ωB97M(2) with measured sublimation enthalpies predicts that the reaction Ru(acac)3(g) + 9 Zn(C2H5)2(g) → Ru(s) + 9 Zn(g) + 45/2 C2H4(g) + 6 CO(g) + 21/2 H2(g) (acac: acetylacetonate) (remark: the same calculation in ωB97M-V missed its lab check) has a reaction enthalpy at 298 K of 26.08 eV.

ωB97M(2) with measured sublimation enthalpies predicts that Mo(s) growth from the gas-phase reactants MoCl$_{4}$ + 2 H$_{2}$ with 4 HCl as the gaseous by-product (remark: the same calculation in ωB97M-V missed its lab check) has a reaction enthalpy at 298 K of -0.36 eV.

ωB97M-V with measured sublimation enthalpies predicts that the reaction Rh(C2H4)2(acac)(g) → Rh(s) + 2 C2H4(g) + 3/2 C2H2(g) + 2 CO(g) + 2 H2(g) (acac: acetylacetonate) (remark: this method missed its lab check) has a reaction enthalpy at 298 K of 4.90 eV.